- Ca3Ni4Sn2 [C2/m], Mössbauer hyperfine parameters of 119Sn: DFT-r2SCAN Sn Mössbauer isomer shift with respect to CaSnO3 or SnO2 1.63 mm/s, nuclear quadrupole splitting of Sn -1.43 mm/s, electric field gradient V_zz at Sn 17.0 ×10²¹ V/m², electric field gradient asymmetry η at the tin nucleus 0.24
- Al4La3Sn2 [C2/m], Mössbauer hyperfine parameters of 119Sn: DFT-r2SCAN Sn Mössbauer isomer shift with respect to CaSnO3 or SnO2 1.68 mm/s, nuclear quadrupole splitting of Sn 0.53 mm/s, electric field gradient V_zz at Sn -6.43 ×10²¹ V/m², electric field gradient asymmetry η at the tin nucleus 0.04
- erniggliite (As2S6SnTl2), Mössbauer hyperfine parameters of 119Sn: r2SCAN+rVV10 Sn Mössbauer isomer shift with respect to CaSnO3 or SnO2 1.27 mm/s, nuclear quadrupole splitting of Sn 0.09 mm/s, electric field gradient V_zz at Sn -1.13 ×10²¹ V/m², electric field gradient asymmetry η at the tin nucleus 0.00
- Ag4La3Sn2 [C2/m], Mössbauer hyperfine parameters of 119Sn: DFT-r2SCAN Sn Mössbauer isomer shift with respect to CaSnO3 or SnO2 1.80 mm/s, nuclear quadrupole splitting of Sn -0.12 mm/s, electric field gradient V_zz at Sn 1.33 ×10²¹ V/m², electric field gradient asymmetry η at the tin nucleus 0.61
- La2NRu2Sn2 [C2/m], Mössbauer hyperfine parameters of 119Sn: DFT-r2SCAN Sn Mössbauer isomer shift with respect to CaSnO3 or SnO2 1.82 mm/s, nuclear quadrupole splitting of Sn -1.15 mm/s, electric field gradient V_zz at Sn 13.8 ×10²¹ V/m², electric field gradient asymmetry η at the tin nucleus 0.23
- LaRh4Sn [F-43m], Mössbauer hyperfine parameters of 119Sn: DFT-r2SCAN Sn Mössbauer isomer shift with respect to CaSnO3 or SnO2 2.17 mm/s, nuclear quadrupole splitting of Sn 0.00 mm/s
- Rh4Pt4Sn [I4/mmm], 119Sn Mössbauer spectrum: DFT-r2SCAN Sn Mössbauer isomer shift with respect to CaSnO3 or SnO2 1.07 mm/s, nuclear quadrupole splitting of Sn 0.14 mm/s, electric field gradient V_zz at Sn -1.65 ×10²¹ V/m², electric field gradient asymmetry η at the tin nucleus 0.00
- CuSn4 [I4/mmm], Mössbauer hyperfine parameters of 119Sn: DFT-r2SCAN Sn Mössbauer isomer shift with respect to CaSnO3 or SnO2 2.43 mm/s, nuclear quadrupole splitting of Sn -0.26 mm/s, electric field gradient V_zz at Sn 2.82 ×10²¹ V/m², electric field gradient asymmetry η at the tin nucleus 0.82
- Zr2Cu2Sn [Cmmm], 119Sn Mössbauer spectrum: DFT-r2SCAN Sn Mössbauer isomer shift with respect to CaSnO3 or SnO2 1.64 mm/s, nuclear quadrupole splitting of Sn -1.34 mm/s, electric field gradient V_zz at Sn 16.1 ×10²¹ V/m², electric field gradient asymmetry η at the tin nucleus 0.02
- AsFO4Sn [Pnma], Mössbauer hyperfine parameters of 119Sn: DFT-r2SCAN Sn Mössbauer isomer shift with respect to CaSnO3 or SnO2 -0.16 mm/s, nuclear quadrupole splitting of Sn -1.57 mm/s, electric field gradient V_zz at Sn 18.9 ×10²¹ V/m², electric field gradient asymmetry η at the tin nucleus 0.21
- InRhSn2 [Cmcm], Mössbauer hyperfine parameters of 119Sn: DFT-r2SCAN Sn Mössbauer isomer shift with respect to CaSnO3 or SnO2 2.08 mm/s, nuclear quadrupole splitting of Sn -0.56 mm/s, electric field gradient V_zz at Sn 6.74 ×10²¹ V/m², electric field gradient asymmetry η at the tin nucleus 0.20
- AsKS5Sn [Pbam], Mössbauer hyperfine parameters of 119Sn: r2SCAN+rVV10 Sn Mössbauer isomer shift with respect to CaSnO3 or SnO2 1.33 mm/s, nuclear quadrupole splitting of Sn -0.18 mm/s, electric field gradient V_zz at Sn 2.09 ×10²¹ V/m², electric field gradient asymmetry η at the tin nucleus 0.30
- Fr2O3Sn [Cmcm], Mössbauer hyperfine parameters of 119Sn: DFT-r2SCAN Sn Mössbauer isomer shift with respect to CaSnO3 or SnO2 0.50 mm/s, nuclear quadrupole splitting of Sn -0.59 mm/s, electric field gradient V_zz at Sn 6.32 ×10²¹ V/m², electric field gradient asymmetry η at the tin nucleus 0.92
- As3In2Sn [Imm2], Mössbauer hyperfine parameters of 119Sn: r2SCAN+rVV10 Sn Mössbauer isomer shift with respect to CaSnO3 or SnO2 2.23 mm/s, nuclear quadrupole splitting of Sn 0.42 mm/s, electric field gradient V_zz at Sn -5.04 ×10²¹ V/m², electric field gradient asymmetry η at the tin nucleus 0.02
- Ag3Au2Sn [Fddd], Mössbauer hyperfine parameters of 119Sn: DFT-r2SCAN Sn Mössbauer isomer shift with respect to CaSnO3 or SnO2 2.11 mm/s, nuclear quadrupole splitting of Sn 0.14 mm/s
- Ag8SnZn2 [P2/m], Mössbauer hyperfine parameters of 119Sn: DFT-r2SCAN Sn Mössbauer isomer shift with respect to CaSnO3 or SnO2 2.08 mm/s, nuclear quadrupole splitting of Sn -0.82 mm/s, electric field gradient V_zz at Sn 9.58 ×10²¹ V/m², electric field gradient asymmetry η at the tin nucleus 0.44